Ga₂Ge [Pmma, no. 51] was studied in DFT-r2SCAN, where its mass density equals 5.87 g/cm3, its energy relative to the most stable decomposition products equals 172 meV/atom, its E_coh equals 3.01 eV per atom and its DOS at EF equals 0.29 per eV per atom.
MnGaO₃ [R3m, no. 160] was studied in a learned potential, on a structure that the potential relaxed and DFT didn't, where its volume of the MLFF-optimized structure without DFT optimization equals 10.16 Å^3/atom, its E_f (MLIP energy and geometry, not DFT-relaxed) equals -2.000 eV per atom and its ΔE_MLIP vs. competing phases (MLIP-relaxed, not DFT-relaxed) equals 160 meV/atom.
VO₂ (vanadium dioxide) [P2₁/c, no. 14] was studied in r²SCAN+U, where its theoretical smallest direct band-gap energy Eg,dir equals 0.64 eV.
Within DFT-r2SCAN, FeIr₃ [P6₃/mmc, no. 194] is found to have a maximum on-site magnetic moment of 3.17 Bohr magnetons, a saturation magnetization of 0.00 T, a spin polarization ratio at the Fermi energy (absolute value) of 0.00 % and an energy advantage of parallel spin alignment over the best alternative arrangement of -68 meV per magnetic atom.
Sr₂CoSe₄ [Pc, no. 7] was studied in DFT-r2SCAN, where its magnetic moment equals 0.00 μ_B/atom.
Mn₃Ti₂TcO₉ [P3c1, no. 158] was studied in r²SCAN+U, where its bulk modulus equals 187 GPa.
PbGe₂O₆ [P2₁2₁2, no. 18] was studied in DFT-HSE06, where its theoretical smallest direct band-gap energy Eg,dir equals 1.92 eV.
NiRuSbO₆ [Cmmm, no. 65] was studied in r²SCAN+U, where its maximum on-site magnetic moment equals 1.65 Bohr magnetons, its saturation magnetization equals 0.00 T and its energy advantage of parallel spin alignment over the best alternative arrangement equals -107.2 meV per magnetic atom.
Within r²SCAN+rVV10, MnFe₂Se₄ [Pban, no. 50] is found to have a theoretical energy gap of 0.98 eV.
Within DFT-r2SCAN, ordered Sn₀.₈Ge₀.₂ [Imma, no. 74] is found to have a bulk modulus of 47 GPa.
Ag2TiNbS4 [P63/mmc] was studied in r²SCAN+rVV10 (remark: the magnetic order is undecided), where its maximum on-site magnetic moment equals 0.24 Bohr magnetons, its saturation magnetization equals 0.00 T, its spin polarization ratio at the Fermi energy (absolute value) equals 0.00 % and its energy advantage of parallel spin alignment over the best alternative arrangement equals -3 meV per magnetic atom.
Within r²SCAN+rVV10, La₄AsO₂ [Pnma, no. 62] is found to have a mean atomic volume of 22.4 Å^3/atom.
La₂SiO₄ [Pm, no. 6] was studied in DFT-r2SCAN, where its magnetic moment equals 0.00 μ_B/atom.
Within DFT-r2SCAN, VWN₃ [Fddd, no. 70] is found to have a magnetic moment of 0.00 μ_B/atom.
Sc2VCr2Ge4 [Pnma] was studied in DFT-r2SCAN, where its enthalpy of formation equals -0.54 eV per atom.
Within r²SCAN+rVV10, Pb3ZrO5 [P-1] is found to have a theoretical smallest direct band-gap energy Eg,dir of 2.33 eV.